With r2SCAN+rVV10, we obtain for C12H10N4 [P21/c] a hole mass (at 3° from a) of 12 m_e, a hole mass (along b) of 18 m_e and a hole mass (at 3° from the normal to the ab plane) of 28 m_e.

With r²SCAN, we obtain for Ca5Pd2Au [I4/mcm] a permittivity at 633 nm (ε1) of -8.8 and a permittivity at 633 nm (ε2) of 12.